the gas-phase dissociative electron attachment e⁻ + HOI → IO⁻ + H was studied in CCSD(T)//ωB97X-D3(BJ) (remark: not checked against measurements), where its E<sub>th</sub> (thermochemical, 0 K) equals 1.76 eV.
the gas-phase EI fragmentation NbCl<sub>4</sub>(NCO) + e⁻ → [NbCl<sub>3</sub>(NCO)]⁺ + Cl + 2e⁻ was studied in r2SCAN-D4//ωB97X-D3(BJ) (remark: not checked against measurements), where its E<sub>th</sub> (thermochemical, 0 K) equals 10.61 eV.
the gas-phase dissociative electron attachment e⁻ + GaCpCl2 → GaCl2 + Cp⁻ was studied in r2SCAN-D4//ωB97X-D3(BJ) (remark: not checked against measurements), where its E<sub>th</sub> (thermochemical, 0 K) equals 0.81 eV.
the gas-phase ion-pair formation e⁻ + GeHEt3 → GeHEt2⁻ + C2H5⁺ + e⁻ was studied in ωB97M-V//ωB97X-D3(BJ) (remark: not checked against measurements), where its E<sub>th</sub> (thermochemical, 0 K) equals 9.86 eV.
Within B2GP-PLYP-D3(BJ)//ωB97X-D3(BJ), dissociative electron attachment to gas-phase HN<sub>3</sub> forming NH⁻ and N<sub>2</sub> (parent molecule: hydrazoic acid) (remark: not checked against measurements) is found to have an E<sub>th</sub> (thermochemical, 0 K) of 0.44 eV.
the appearance of Cl⁺ from gaseous BCl(NH<sub>2</sub>)<sub>2</sub> under electron impact (co-products: B(NH<sub>2</sub>)<sub>2</sub> + 2 e⁻) was studied in r2SCAN-D4//ωB97X-D3(BJ) (remark: not checked against measurements), where its E<sub>th</sub> (thermochemical, 0 K) equals 18.19 eV.
Within PBE0-D3(BJ)//ωB97X-D3(BJ), the gas-phase dissociative ionization e⁻ + GeMe(NH2)2 → GeMe(NH2) + NH2⁺ + 2 e⁻ (remark: not checked against measurements) is found to have an E<sub>th</sub> (thermochemical, 0 K) of 13.02 eV.
Within ωB97M-V//ωB97X-D3(BJ), the dissociation of an isolated GeBr<sub>2</sub>I molecule into GeBr<sub>2</sub> and I⁻ upon capture of a free electron (remark: not checked against measurements) is found to have an E<sub>th</sub> (thermochemical, 0 K) of -2.16 eV.
the gas-phase dissociative electron attachment e⁻ + HMe-amd → CH3NHC(CH3)NCH2⁻ + H (parent molecule: N,N'-dimethylacetamidine) was studied in B2GP-PLYP-D3(BJ)//ωB97X-D3(BJ) (remark: not checked against measurements), where its E<sub>th</sub> (thermochemical, 0 K) equals 3.52 eV.
Within r2SCAN-D4//ωB97X-D3(BJ), the appearance of F⁺ from gaseous SF<sub>4</sub> under electron impact (co-products: SF<sub>3</sub> + 2 e⁻) (remark: not checked against measurements) is found to have an E<sub>th</sub> (thermochemical, 0 K) of 21.48 eV.
Within CCSD(T)//ωB97X-D3(BJ), the ionizing electron–BF<sub>3</sub>(OH<sub>2</sub>) collision producing BF<sub>3</sub> + H<sub>2</sub>O⁺ + 2e in the gas phase (remark: not checked against measurements) is found to have an E<sub>th</sub> (thermochemical, 0 K) of 12.83 eV.
the gas-phase dissociative ionization e⁻ + AlH(NHtBu) → Al(NHtBu) + H⁺ + 2 e⁻ was studied in CCSD(T)//ωB97X-D3(BJ) (remark: not checked against measurements), where its E<sub>th</sub> (thermochemical, 0 K) equals 15.36 eV.